DFT results

| Compound | System | Method | Remark | Result |
|---|---|---|---|---|
| silicon substituting for zinc together with added hydrogen near the amorphous Al2O3/amorphous InGaZn4O7 interface | distance from interface 1 into the amorphous InGaZn4O7: 2.6 Å | TASK | one site in one model; one charge is only metastable; the glass itself may hold the carrier; includes a wider rearrangement of the stack; the same calculation in HSE06 missed its lab check | transition level above valence band of amorphous InGaZn4O7 (+3/+2) 3.10 eV |
| a Zn vacancy with added H near the interface of amorphous HfO2 on amorphous InGaZn4O7 | 2.2 Å into the amorphous InGaZn4O7 from interface 1 | TASK | one site in one model; the glass itself may hold the carrier; the passivant doesn't stay bonded at the defect; the defect moves or rebonds away from this site; includes a wider rearrangement of the stack; its depth differs with its charge; the same calculation in HSE06 missed its lab check | transition level above valence band of amorphous InGaZn4O7 (+2/-1) 0.39 eV |